Calculations on BiMnSe3 [P21/m, monoclinic] with DFT (PBEsol) yield a smallest interatomic separation of 2.428 Å.
With SevenNet-l3i5 (machine-learned potential), we obtain for the (11-20) surface plane of NdAl2Ge2 [P-3m1, trigonal] (6.3 Å film) a surface energy of 0.8 J/m².
Calculations on the (100) surface plane of Ru2Ir3Co2 [C2/m, monoclinic] (4.3 Å film) with r2SCAN meta-GGA yield a magnetic moment per atom of 0.9 μB per atom.
Calculations on Sn on the Si site in CrB-type yttrium monosilicide (1 in 16) with SevenNet-l3i5 (machine-learned potential) yield a substitutional energy of 0.6 eV.
Calculations on a neutral As-on-Ga antisite defect in GaAl3As3Sb [Pmm2, orthorhombic] (32-atom cell, from the pure elements) with HSE06 hybrid DFT (remark: doubtful: it includes the strain energy of another functional's geometry) yield an E_f of 2.3 eV.
With HSE06 hybrid DFT, we obtain for the (11-20) surface of GaAlAs2 [P-3m1] (9.4 Å film) (remark: doubtful: the cell's symmetry or starting geometry may have kept it from a lower structure) a density of states within about 0.2 eV of the Fermi energy of 0.262 states/eV per atom.
With r2SCAN meta-GGA, we obtain for Ta on the Mo site (next to 2 Mo, 8 Pt and 2 W) in WMoPt2 [Pm, monoclinic] (1 in 8) a density of states within about 0.4 eV of the Fermi energy of 0.738 states/eV per atom.
Calculations on the (100) surface plane of Li4CuNBr2 [Immm, orthorhombic] (5.5 Å film) with HISS+SOC yield a calculated smallest direct gap of 0.580 eV.
With DFT (PBEsol), we obtain for a neutral vacant Ge site (site 1 of 3) in SnGe3Si12 [P1, triclinic] (48-atom cell) an average displacement of first-nearest-neighbor atoms away from the defect site of -0.386 Å and a largest atomic shift in the host crystal of 0.651 Å.
With r2SCAN meta-GGA, we obtain for CaMgLaAg [P4mm] a density of states within about 0.2 eV of the Fermi energy of 0.782 states/eV per atom and an average electron speed at the Fermi level of 3.504 10⁵ m/s.
With HISS, we obtain for monoclinic tungsten diphosphide a density of states within about 0.4 eV of the Fermi energy of 0.198 states/eV per atom.
With MS0, we obtain for the (001) surface of Zr2Ti4MoN7 [C2/m] (13.5 Å film) (remark: doubtful: it includes the strain energy of another functional's geometry) a surface energy of 1.8 J/m².
With OFR2, we obtain for AmI2 [P21/c] a maximum site-projected spin moment of 6.827 μ_B.
Calculations on the (100) surface plane of H2InPO5 [P-1, triclinic] (10.4 Å film) with HSE06 hybrid DFT yield an ionization energy of 7.8 eV.
With PET-OMAD-S (machine-learned potential), we obtain for the (10-10) surface plane of Pb3Sn3S2Se4 [P-3m1, trigonal] (7.3 Å film) a surface energy of 0.4 J/m².
With DFT-LDA, we obtain for Ba6RhPd2Au [R3] a density of states within about 0.4 eV of the Fermi energy of 0.618 states/eV per atom.